DFT results

Crystal; Symmetry; System; Theory; Result
KNaAg₂Se₂; Cm, monoclinic; -; SevenNet-0 (machine-learned potential); formation energy -0.65 eV per atom
BC₈; -; two-dimensional (2D) nanosheet, well-separated dopants; DFT-PBE; "lattice constant a 7.543 Å; height between the outermost atoms 0.000 Å; shortest distance between the two B atoms 3.845 Å"